## ScCu$_{4}$Au (F$\bar{4}$3m)
DFT-r2SCAN results
softest optical mode frequency at q = 0 (negative if unstable): 98.41 cm⁻¹

## Mg$_{3}$Pt$_{2}$CuGa$_{3}$ (P$\bar{6}$2m)
DFT-PBEsol results
heat of formation: -0.5 eV per atom

## SrMg$_{3}$Pd$_{2}$ (P6/mmm)
DFT-PBEsol results
C$_{33}$: 113.9 GPa
C$_{44}$: 34.50 GPa
Drude plasma energy ħω_p averaged over directions: 5.419 eV
ω$_{p}$ (basal plane): 4.571 eV
ω$_{p}$ ∥ c: 6.805 eV
⟨ρλ⟩ (orientational average): 13.56 10⁻¹⁶ Ω m²

## Mg$_{2}$ZrN$_{2}$ (P$\bar{3}$m1), under uniaxial strain of -3% in the [0001] direction
MN15-L results
electronic DOS in a window of about ±0.2 eV centered on the Fermi energy: 0.222 states/eV per atom

## Y2Sc2Sn2N (I4/mmm)
PET-OMat-S (machine-learned potential) results
C$_{44}$: 34.36 GPa
isotropic Poisson ratio (VRH): 0.242
speed of sound (longitudinal, polycrystalline): 5.059 km s⁻¹
transverse acoustic velocity v$_{T}$ in polycrystalline form: 2.953 km s⁻¹
θ$_{D}$ from elastic constants: 345.8 K

## MgCdHgCuO$_{4}$ (Cm)
DFT-PBEsol results
mean atomic volume: 13 Å³ per atom

## Zn$_{2}$PbO$_{4}$ (Fd$\bar{3}$m)
HSE12 results
remark: doubtful
m$_{h}$* (harmonic average over directions): 1.863 m_0

## Mg2Sc2Ni (I4/mmm), +1% biaxial strain in the (001) plane
MACE-MPA-0 (machine-learned potential) results
remark: without LO-TO splitting
highest phonon wavenumber at q = 0 (without LO–TO splitting): 242 cm⁻¹

## ZrTa$_{2}$Mo$_{6}$ (P$\bar{3}$1m)
PET-OMat-S (machine-learned potential) results
compression modulus: 209 GPa

## HfCl$_{2}$I$_{2}$ (P2/c)
r2SCAN+rVV10 results
mean atomic volume: 34 Å³ per atom

## Sr6Ag3AlSn2 (C2), +2% uniaxial strain along [001], other dimensions held
MS1 results
electronic DOS in a window of about ±0.4 eV centered on the Fermi energy: 0.667 states/eV per atom

## VSnO$_{4}$ (I4$_{1}$md)
DFT-PBEsol results
heat of formation: -2.0 eV per atom